## Zr3Ta2C5 (space group C2/m), (100) surface, 14.0 Å film
DFT (r2SCAN) results
electron work function: 4.63 eV

## Cd5STe4 (space group R3m, rhombohedral)
DFT-PBEsol results
calculated lowest direct bandgap: 0.260 eV

## Fe-Co-Pt compound Fe5CoPt4 (space group Pmmm, orthorhombic), (1 1 0) surface, d_slab = 4.3 Å
DFT-PBEsol results
N(E) within ~0.2 eV of EF: 0.931 states/eV per atom
spin polarisation near the Fermi level: -66.56 %
maximum local spin moment: 3.177 μ_B

## Zn6TeSe5 (space group C2)
DFT-PBEsol results
calculated energy gap: 0.45 eV